First-principles data

Within GGA-PBEsol, Ti4RuAu in P4/mmm is found to have an E_form of -0.44 eV per atom.

Within GGA-PBEsol, Ta2Sn in I4/mmm is found to have an E_form of -0.06 eV per atom.